DFT results

| formula | space group | theory | remark | E_form [eV per atom] | experimental value |
|---|---|---|---|---|---|
| Pb3C2Ge | I-4m2, #119 | DFT (PBEsol) | doubtful: it includes the strain energy of another functional's geometry | 1.18 | - |
| ScB2N3 | Cmc21, #36 | DFT (PBEsol) | - | -1.10 | - |
| Ca2Pd3Ge | R-3m | DFT (PBEsol) | doubtful: it includes the strain energy of another functional's geometry | -0.82 | - |
| Cd2MgS3 | P3m1, #156 | DFT (PBEsol) | - | -0.88 | - |
| Zr2CaSrO6 | P4/mmm, #123 | MACE-MPA-0+D3(BJ) (machine-learned potential) | - | -3.36 | - |
| Ti2SnBa3O9 | P4/mmm, #123 | MACE-MPA-0 (machine-learned potential) | - | -2.91 | - |
| MoW3S5Se3 | P3m1, #156 | r2SCAN meta-GGA | doubtful: it includes the strain energy of another functional's geometry | -0.81 | - |
| rock-salt zirconium(III) nitride | Fm-3m, #225 | PET-MAD-S 1.6 (machine-learned potential) | - | -1.98 | formation enthalpy = -87 kcal/mol (298 K) |
| Al8N5P3 | P3m1, #156 | PBE+D3(BJ) | - | -0.40 | - |
| In2B4N3P3 | P3m1 | DFT-LDA | doubtful: it includes the strain energy of another functional's geometry | 0.37 | - |
| zinc-blende gallium monophosphide | - | PET-OMat-S (machine-learned potential) | - | -0.42 | formation enthalpy = -102 kJ/mol, or -0.529 eV/atom (cubic) |
| columbite titanium(IV) oxide | - | DFT (PBE) | - | -3.02 | TiO2 (phase not stated): formation enthalpy = -944.7 kJ/mol, or -3.264 eV/atom (298 K) |